formula; case; method; remark; energy change on moving the solute from its most stable bulk Rh site to the most stable segregation site (negative if bound) [eV]
P at the Σ7 (321)[-111] symmetric tilt grain boundary in fcc Rh; 1.23 solute atoms per nm²; r2SCAN; this method missed its lab check; -1.68